Task: estimate the rVV10 result for Mn2CoS6 in C2/m.
Answer: E_form -0.60 eV atom⁻¹

Q: What does r²SCAN give for In substituting for Ge (next to 1 C) in SnGe4C in Cm (4.17% In)?
A: The length of lattice vector a is 12.94 Å, the length of lattice vector b is 3.790 Å, the unit-cell parameter c is 5.554 Å, the average distance from the dopant site to its nearest neighbor is 2.184 Å and the relative change in volume per atom is 1.113 %.

Q: What does TM give for Cd3ZnHg2O6 in C2/m?
A: The electron effective mass m* is 0.82 m0.

Task: estimate the HSE result for the (100) surface of SrCu2Si2 in I4/mmm (6.2 Å film).
Answer: E_vac − EF 3.86 eV

Q: What does DFT-LDA give for N substituting for S (site 5 of 8) in MoV3S8 in P1 (1 in 16)?
A: The density of electronic states g(E) within roughly 0.4 eV on either side of the Fermi level is 0.524 states/eV per atom, the spin polarisation of the electronic states near the Fermi level is -5.23 %, the M_tot per cell is 2.799 μB and the highest spin moment of any atom is 0.916 μB.

Q: What does DFT-LDA give for Mg3In2SnO8 in Cm?
A: The calculated widest band gap in the vicinity of the Fermi level is 1.400 eV and the calculated gap between the highest occupied and lowest unoccupied levels is 1.400 eV.

Q: What does HSE give for a Cs2SiH6(11-20) slab in P-3m1 (film thickness 5.7 Å)?
A: The electron affinity is 1.47 eV.

Task: estimate the r²SCAN result for Sr substituting for Ca in CaMgLa2 in P4/mmm (1 in 8).
Answer: density of electronic states g(E) within roughly 0.4 eV on either side of the Fermi level 1.146 states/eV per atom

Task: estimate the GGA-PBEsol result for an YZnGa3(1 0 0) slab in I4mm (film thickness 12.5 Å).
Answer: γ_surf 0.87 J/m^2

Q: What does r²SCAN give for Li2TlAsSe4 in I-42m?
A: The E_form is -0.68 eV atom⁻¹.

Q: What does HSE give for a PuIn(1 1 0) slab in P4/mmm (film thickness 8.8 Å)?
A: The calculated energy band gap is 0.00 eV.

Task: estimate the GGA-PBEsol result for Co3Ni3Cu10 in Cmmm.
Answer: E_form 0.13 eV atom⁻¹

Task: estimate the GGA-PBEsol result for an In2AlN3(10-10) slab in P-3m1 (film thickness 5.4 Å).
Answer: γ_surf 2.08 J/m^2

Q: What does BEEF-vdW give for TiMnS4 in P2/m?
A: The density of electronic states g(E) within roughly 0.4 eV on either side of the Fermi level is 0.281 states/eV per atom, the spin polarisation of the electronic states near the Fermi level is -15.06 % and the highest spin moment of any atom is 2.838 μB.

Q: What does r²SCAN give for palladium substituting for platinum in Ca2Pt3Sn in R-3m (on 1 of 12 sublattice sites)?
A: The density of electronic states g(E) within roughly 0.4 eV on either side of the Fermi level is 0.418 states/eV per atom.

Task: estimate the PBEsol+D3(BJ) result for a Mg2Cd3S5(11-20) slab in R-3m (film thickness 3.8 Å) (remark: doubtful: it includes the strain energy of another functional's geometry).
Answer: γ_surf 0.95 J/m^2